Simulation summary

Q: What does DFT-r2SCAN give for CsGdP4O12 (space group P2_1/c)?
A: The field gradient Vzz (Cs) is -6.65 ×10²¹ V/m², the field gradient's asymmetry (Cs) is 0.27, the quadrupole coupling size (Cs) is 0.552 MHz, the highest NQR line (Cs) is 0.117 MHz, the field gradient Vzz (Gd) is 11.9 ×10²¹ V/m² and the field gradient's asymmetry (Gd) is 0.76.

Task: estimate the r2SCAN+U+rVV10 result for KFeBr3 (space group Pnma).
Answer: field gradient Vzz (K) -0.72 ×10²¹ V/m², field gradient's asymmetry (K) 0.93, quadrupole coupling size (K) 1.06 MHz, highest NQR line (K) 0.599 MHz, field gradient Vzz (Fe) 16.8 ×10²¹ V/m² and field gradient's asymmetry (Fe) 0.12

Q: What does DFT-r2SCAN give for BaAs2O6 (space group P-31m)?
A: The field gradient Vzz (Ba) is -20.3 ×10²¹ V/m², the field gradient's asymmetry (Ba) is 0.00, the quadrupole coupling size (Ba) is 116 MHz, the highest NQR line (Ba) is 58.1 MHz, the field gradient Vzz (As) is 0.78 ×10²¹ V/m² and the field gradient's asymmetry (As) is 0.00.

Task: estimate the DFT-r2SCAN result for Sr2Pd6As5 (space group I4/mmm).
Answer: field gradient Vzz (Sr) -1.05 ×10²¹ V/m², field gradient's asymmetry (Sr) 0.00, quadrupole coupling size (Sr) 7.71 MHz and highest NQR line (Sr) 1.29 MHz

Task: estimate the DFT-r2SCAN result for SrZnGe3 (space group I4mm).
Answer: field gradient Vzz (Sr) -1.29 ×10²¹ V/m², field gradient's asymmetry (Sr) 0.00, quadrupole coupling size (Sr) 9.51 MHz, highest NQR line (Sr) 1.58 MHz, field gradient Vzz (Zn) -1.36 ×10²¹ V/m² and field gradient's asymmetry (Zn) 0.00

Q: What does DFT-r2SCAN give for VMn2Zn (space group P4/mmm)?
A: The field gradient Vzz (V) is -0.44 ×10²¹ V/m², the field gradient's asymmetry (V) is 0.00, the quadrupole coupling size (V) is 0.558 MHz, the highest NQR line (V) is 0.119 MHz, the field gradient Vzz (Mn) is 0.66 ×10²¹ V/m² and the field gradient's asymmetry (Mn) is 0.32.

Task: estimate the r2SCAN+rVV10 result for Na2TlAg3Cl6 (space group C2/m).
Answer: field gradient Vzz (Na) 0.122 ×10²¹ V/m², field gradient's asymmetry (Na) 0.77, quadrupole coupling size (Na) 0.308 MHz, highest NQR line (Na) 0.169 MHz, field gradient Vzz (Tl) 3.58 ×10²¹ V/m² and field gradient's asymmetry (Tl) 0.53

Task: estimate the r2SCAN+rVV10 result for Na2Ag2TiS4 (space group I-42m).
Answer: field gradient Vzz (Ti) -0.75 ×10²¹ V/m², field gradient's asymmetry (Ti) 0.00, quadrupole coupling size (Ti) 4.50 MHz, highest NQR line (Ti) 0.964 MHz, field gradient Vzz (S) 4.27 ×10²¹ V/m² and field gradient's asymmetry (S) 0.52

Task: estimate the DFT-r2SCAN result for Sr2Mg4Zn3Al (space group P-4m2).
Answer: field gradient Vzz (Sr) 1.44 ×10²¹ V/m², field gradient's asymmetry (Sr) 0.20, quadrupole coupling size (Sr) 10.6 MHz, highest NQR line (Sr) 1.76 MHz, field gradient Vzz (Al) -1.78 ×10²¹ V/m² and field gradient's asymmetry (Al) 0.00

Q: What does r2SCAN+U give for CoW(PO4)2 (space group P2_1/m)?
A: The field gradient Vzz (Co) is 10.2 ×10²¹ V/m², the field gradient's asymmetry (Co) is 0.68, the quadrupole coupling size (Co) is 104 MHz, the highest NQR line (Co) is 21.2 MHz, the field gradient Vzz (W) is 43.6 ×10²¹ V/m² and the field gradient's asymmetry (W) is 0.75.

Task: estimate the r2SCAN+U result for KFe(SeO4)2 (space group C2/m).
Answer: field gradient Vzz (Se) -6.00 ×10²¹ V/m² and field gradient's asymmetry (Se) 0.28

Task: estimate the r2SCAN+U result for BaCrSi4O10 (space group P4/ncc).
Answer: field gradient Vzz (Ba) -1.85 ×10²¹ V/m², field gradient's asymmetry (Ba) 0.00, quadrupole coupling size (Ba) 10.6 MHz, highest NQR line (Ba) 5.28 MHz, field gradient Vzz (Cr) 6.81 ×10²¹ V/m² and field gradient's asymmetry (Cr) 0.00

Task: estimate the DFT-r2SCAN result for La2CrVS6 (space group P2_1/c).
Answer: field gradient Vzz (La) -5.89 ×10²¹ V/m², field gradient's asymmetry (La) 0.62, quadrupole coupling size (La) 29.3 MHz, highest NQR line (La) 6.03 MHz, field gradient Vzz (Cr) 2.06 ×10²¹ V/m² and field gradient's asymmetry (Cr) 0.41

Q: What does DFT-r2SCAN give for La12Cu5Ga (space group Immm)?
A: The field gradient Vzz (Ga) is -3.85 ×10²¹ V/m², the field gradient's asymmetry (Ga) is 0.98, the quadrupole coupling size (Ga) is 15.9 MHz and the highest NQR line (Ga) is 9.15 MHz.

Task: estimate the DFT-r2SCAN result for cubic zirconium trialuminide.
Answer: field gradient Vzz (Zr) 0.00 ×10²¹ V/m², field gradient Vzz (Al) 2.11 ×10²¹ V/m², field gradient's asymmetry (Al) 0.00, quadrupole coupling size (Al) 7.49 MHz and highest NQR line (Al) 2.25 MHz

Q: What does DFT-r2SCAN give for BiSc2O2 (space group I4/mmm)?
A: The field gradient Vzz (Bi) is -73.2 ×10²¹ V/m², the field gradient's asymmetry (Bi) is 0.00, the quadrupole coupling size (Bi) is 747 MHz, the highest NQR line (Bi) is 125 MHz, the field gradient Vzz (Sc) is 3.60 ×10²¹ V/m² and the field gradient's asymmetry (Sc) is 0.00.

Q: What does r2SCAN+rVV10 give for KNaPaI6 (space group P-31c)?
A: The field gradient Vzz (K) is 0.046 ×10²¹ V/m², the field gradient's asymmetry (K) is 0.00, the quadrupole coupling size (K) is 0.067 MHz, the highest NQR line (K) is 0.034 MHz, the field gradient Vzz (Na) is 0.021 ×10²¹ V/m² and the field gradient's asymmetry (Na) is 0.00.

Task: estimate the r2SCAN+U result for K2Co(SeO4)2·2H2O (space group P-1).
Answer: field gradient Vzz (K) 1.37 ×10²¹ V/m², field gradient's asymmetry (K) 0.40, quadrupole coupling size (K) 2.00 MHz, highest NQR line (K) 1.03 MHz, field gradient Vzz (Co) 9.72 ×10²¹ V/m² and field gradient's asymmetry (Co) 0.69

Q: What does DFT-r2SCAN give for MoCoGa (space group I4mm)?
A: The field gradient Vzz (Mo) is 5.02 ×10²¹ V/m², the field gradient's asymmetry (Mo) is 0.00, the quadrupole coupling size (Mo) is 2.67 MHz, the highest NQR line (Mo) is 0.801 MHz, the field gradient Vzz (Co) is -0.49 ×10²¹ V/m² and the field gradient's asymmetry (Co) is 0.00.

Q: What does r2SCAN+rVV10 give for ZnIn2Te4 (space group P-42m)?
A: The field gradient Vzz (Zn) is 0.78 ×10²¹ V/m², the field gradient's asymmetry (Zn) is 0.00, the quadrupole coupling size (Zn) is 2.31 MHz, the highest NQR line (Zn) is 0.692 MHz, the field gradient Vzz (In) is -1.46 ×10²¹ V/m² and the field gradient's asymmetry (In) is 0.35.

Q: What does r2SCAN+rVV10 give for GdPaTe4 (space group Imm2)?
A: The field gradient Vzz (Gd) is 4.70 ×10²¹ V/m², the field gradient's asymmetry (Gd) is 0.77, the quadrupole coupling size (Gd) is 144 MHz and the highest NQR line (Gd) is 78.9 MHz.

Q: What does DFT-r2SCAN give for Y4CuAg2Zn (space group R-3m)?
A: The field gradient Vzz (Cu) is 0.36 ×10²¹ V/m², the field gradient's asymmetry (Cu) is 0.00, the quadrupole coupling size (Cu) is 1.92 MHz, the highest NQR line (Cu) is 0.961 MHz, the field gradient Vzz (Ag) is -0.03 ×10²¹ V/m² and the field gradient Vzz (Zn) is -0.53 ×10²¹ V/m².

Q: What does DFT-r2SCAN give for Sc6PdTe2 (space group P-62m)?
A: The field gradient Vzz (Pd) is 14.9 ×10²¹ V/m², the field gradient's asymmetry (Pd) is 0.00, the quadrupole coupling size (Pd) is 238 MHz, the highest NQR line (Pd) is 71.3 MHz, the field gradient Vzz (Te) is -8.95 ×10²¹ V/m² and the field gradient's asymmetry (Te) is 0.00.

Q: What does DFT-r2SCAN give for LiAgZnF4 (space group Imma)?
A: The field gradient Vzz (Li) is 0.185 ×10²¹ V/m², the field gradient's asymmetry (Li) is 0.37, the quadrupole coupling size (Li) is 0.179 MHz, the highest NQR line (Li) is 0.092 MHz, the field gradient Vzz (Ag) is 6.77 ×10²¹ V/m² and the field gradient's asymmetry (Ag) is 0.22.

Task: estimate the DFT-r2SCAN result for InGa2Al (space group P4/mmm).
Answer: field gradient Vzz (In) 5.15 ×10²¹ V/m², field gradient's asymmetry (In) 0.00, quadrupole coupling size (In) 96.1 MHz, highest NQR line (In) 16.0 MHz, field gradient Vzz (Ga) -0.47 ×10²¹ V/m² and field gradient's asymmetry (Ga) 0.00

Task: estimate the DFT-r2SCAN result for MgPt2P (space group Pnma).
Answer: field gradient Vzz (Mg) 1.47 ×10²¹ V/m², field gradient's asymmetry (Mg) 0.08, quadrupole coupling size (Mg) 7.09 MHz, highest NQR line (Mg) 2.12 MHz, field gradient Vzz (P) 3.37 ×10²¹ V/m² and field gradient's asymmetry (P) 0.90

Q: What does DFT-r2SCAN give for Y6RhZn (space group I4/mmm)?
A: The field gradient Vzz (Rh) is 3.38 ×10²¹ V/m², the field gradient's asymmetry (Rh) is 0.14, the field gradient Vzz (Zn) is -1.85 ×10²¹ V/m², the field gradient's asymmetry (Zn) is 0.12, the quadrupole coupling size (Zn) is 5.46 MHz and the highest NQR line (Zn) is 1.63 MHz.

Task: estimate the DFT-r2SCAN result for Sc8CoCu2 (space group C2/m).
Answer: field gradient Vzz (Co) -2.73 ×10²¹ V/m², field gradient's asymmetry (Co) 0.61, quadrupole coupling size (Co) 27.7 MHz, highest NQR line (Co) 5.69 MHz, field gradient Vzz (Cu) -4.06 ×10²¹ V/m² and field gradient's asymmetry (Cu) 0.43

Q: What does DFT-r2SCAN give for SrNi6Ge4 (space group P-6m2)?
A: The field gradient Vzz (Sr) is -1.72 ×10²¹ V/m², the field gradient's asymmetry (Sr) is 0.00, the quadrupole coupling size (Sr) is 12.7 MHz and the highest NQR line (Sr) is 2.11 MHz.

Task: estimate the DFT-r2SCAN result for Ca3Pd12Bi (space group P4/mmm).
Answer: field gradient Vzz (Bi) -6.18 ×10²¹ V/m², field gradient's asymmetry (Bi) 0.00, quadrupole coupling size (Bi) 63.0 MHz and highest NQR line (Bi) 10.5 MHz

Q: What does r2SCAN+rVV10 give for C10H6Cu2N4 (space group C2/c)?
A: The field gradient Vzz (Cu) is 14.6 ×10²¹ V/m², the field gradient's asymmetry (Cu) is 0.35, the quadrupole coupling size (Cu) is 77.6 MHz and the highest NQR line (Cu) is 39.6 MHz.

Task: estimate the DFT-r2SCAN result for Hf2RuGa2 (space group P4/mbm).
Answer: field gradient Vzz (Hf) -11.1 ×10²¹ V/m², field gradient's asymmetry (Hf) 0.62, quadrupole coupling size (Hf) 904 MHz, highest NQR line (Hf) 186 MHz, field gradient Vzz (Ru) 11.2 ×10²¹ V/m² and field gradient's asymmetry (Ru) 0.00